Within r2SCAN+rVV10, AsP (R-3m) is found to have an As-4s N(EF) per eV per As atom of 0.012, an As-4p N(EF) per eV per As atom of 0.10 and a P-3p N(EF) per eV per P atom of 0.056.

K3N6NpTh2 (C2/m) was studied in r²SCAN, where its Vzz at the Th nucleus equals 66.5 ×10²¹ V/m², its asymmetry parameter of the electric field gradient at Th equals 0.02, its Th NQCC (absolute value) equals 5001 MHz, its highest pure quadrupole resonance frequency of thorium equals 1500 MHz, its Vzz at the Np nucleus equals 66.9 ×10²¹ V/m² and its asymmetry parameter of the electric field gradient at Np equals 0.01.

Within r²SCAN, Ca3N8ScTa3 (R-3m) is found to have a mean atoms-in-molecules (AIM) charge on Ca of 1.46 e, a mean atoms-in-molecules (AIM) charge on Sc of 1.86 e, a mean atoms-in-molecules (AIM) charge on Ta of 2.57 e and a mean atoms-in-molecules (AIM) charge on N of -1.74 e.

Pt2SbAs (P3m1) was studied in r²SCAN, where its mean Pt Bader volume equals 21.1 Å^3, its mean Sb Bader volume equals 23.7 Å^3 and its mean As Bader volume equals 19.9 Å^3.

The 151Eu Mössbauer spectrum of Rb2EuGaSi4O12 (C2/c) was studied in r²SCAN, where its Eu IS vs. EuF3 equals 1.5 mm/s.

The 193Ir Mössbauer spectrum of Ca2IrN2Rh (Pmmm) was studied in r²SCAN, where its δIS (Ir, rel. to Ir metal) equals 1.64 mm/s.

O4SrYb2 (Pnma) was studied in r²SCAN, where its formation enthalpy equals -3.35 eV/atom.

Hf3O12Sc4 (P1) was studied in r²SCAN, where its density of states effective mass for electrons equals 4.0 m_0, its Nc at 300 K equals 2e+20 cm^-3, its splitting between the lowest and second-lowest conduction bands equals 0.02 eV, its hole mass equals 7.4 m_0, its mh* (DOS) equals 10 m_0 and its effective valence band density of states (300 K) equals 8.2e+20 cm^-3.

Within r2SCAN+rVV10, aluminum oxide bromide (Pca21) is found to have a me* along c of 0.40 m_0, an electron effective mass along the b axis of 0.43 m_0 and an electron effective mass me* along the a direction of 0.43 m_0.

Within r2SCAN shifted to the HSE06 gap, IO6Rb2Y (R-3m) is found to have an ordinary index no at 589 nm (E ⊥ c) of 1.78 and a refractive index n in the crystallographic c direction at λ = 589 nm of 1.82.

Within r²SCAN, Pd9Sn2Y (P4/mmm) is found to have a ρλ product along the least favorable axis of 46.3 ×10⁻¹⁶ Ω m².

Ba2VO4 (P21/c) was studied in r2SCAN+U, where its Ba 5p PDOS per atom integrated over occupied states equals 5.9, its centre of gravity of the occupied Ba 5p states with respect to the top of the valence band equals -13.24 eV, its V 3d PDOS per atom integrated over occupied states equals 3.1, its centre of gravity of the occupied V 3d states with respect to the top of the valence band equals -4.36 eV, its O 2p PDOS per atom integrated over occupied states equals 5.1 and its centre of gravity of the occupied O 2p states with respect to the top of the valence band equals -4.33 eV.

KMnNpO6 (P312) was studied in r2SCAN+U, where its Np 5f PDOS per atom integrated over occupied states equals 3.5, its centre of gravity of the occupied Np 5f states with respect to the top of the valence band equals -2.17 eV, its O 2p PDOS per atom integrated over occupied states equals 4.6 and its centre of gravity of the occupied O 2p states with respect to the top of the valence band equals -2.52 eV.

Ag3AuBa2 (Fmmm) was studied in r²SCAN, where its cell volume per atom equals 29.3 Å3/atom.

Within r²SCAN, vanadium metal (Pmma) is found to have an average interband dielectric loss factor ε″ over the 800–2500 nm band of 36.

Ca3GeTe4 (Pmn21) was studied in r2SCAN+rVV10, where its Ge–Te nearest-neighbor distance equals 2.79 Å and its Ca–Te nearest-neighbor distance equals 3.14 Å.